Computed values

r2SCAN shifted to the HSE06 gap run on BaSrMg2F8 (space group I-4, no. 82) finished: n⊥c (λ = 589 nm) = 1.43, n (E ∥ c, λ = 589 nm) = 1.44